First-principles data

At the r²SCAN level, Co₃TaTi₂(001) surface (Imma) (5.9 Å film) shows a work function of 4.22 eV.
According to HSE, AlCoMn₂(110) surface (P4mm) (6.0 Å film) has a work function of 4.38 eV.
According to LDA, ZnAu₃(11-20) surface (P-6m2) (7.3 Å film) has a work function of 4.74 eV.
According to r²SCAN, PtCo₄Ir(10-10) surface (P-3m1) (9.0 Å film) has a work function of 4.80 eV.
According to LDA, hexagonal PdTe(10-10) surface (7.2 Å film) has a work function of 4.87 eV.
According to GGA-PBEsol, Ru₄GeSi₃(110) surface (P4/mmm) (4.1 Å film) has a work function of 4.89 eV.
According to HSE, the (110) surface of MgNb2Rh3 (P4/mmm) (8.2 Å film) has a work function of 4.41 eV.
According to r²SCAN, a (001) thin film of Ga₂Ti (about 12 Å thick) has a work function of 4.11 eV.
At the HSEsol level, the (10-10) surface of Y3NiGa3Si2 (P-62m) (5.9 Å film) shows a work function of 3.46 eV.
At the HSE level, Ga₂Pt₄Ca₃(010) surface (C2/m) (8.5 Å film) shows a work function of 3.69 eV.
According to r²SCAN, the (10-10) surface of HfNiAl (P-62m) (5.9 Å film) has a work function of 3.96 eV.
At the optB88-vdW level, Ti₃HfAs₂P₂(11-20) surface (P3m1) (5.3 Å film) shows a work function of 4.45 eV.
At the r²SCAN level, BiSnAg₂Au₂(100) surface (I4mm) (8.3 Å film) shows a work function of 4.26 eV.
According to r2SCAN+SOC, Sn₄Sr(110) surface (Cmcm) (18.3 Å film) has a work function of 3.33 eV.
At the AM05 level, the (100) surface of Nb3Al2 (P4/mbm) (17.4 Å film) shows a work function of 3.79 eV.
At the EV93 level, AlRh₄(110) surface (I4/m) (16.9 Å film) shows a work function of 4.10 eV.